monoclinic K₅AuIBr₃ (Cm, No. 8) / WC / calculated electronic band gap 3.44 eV
TaNbSb2 (Pmm2) / hybrid DFT (HSE06) / calculated electronic band gap 0.00 eV